Formula  Symmetry  Method  Hole effective mass at 3° from [10−1] [mₑ]  Hole effective mass at 8° from [101] [mₑ]  Hole effective mass along the b axis [mₑ]
Ho3NSe3  C2/c  r2SCAN  0.33  1.1  1.2